{"formula": "ZrOsAs", "sg": "P31m", "case": "P substituting for As (next to 6 Os and 3 Zr), 1 in 9", "xc": "DFT-HSE06", "remark": "doubtful: the cell's symmetry or starting geometry may have kept it from a lower structure", "electronic density of states near the Fermi level (within about 0.4 eV) [states/eV per atom]": 0.392}
{"formula": "Fr3LuF6", "sg": "No. 87", "case": "neutral vacancy on the fluorine sublattice (4-fold site), supercell of 30 atoms", "xc": "DFT-PBEsol", "M_tot per cell [μB]": 0.926, "maximum site-projected spin moment [μB]": 0.032}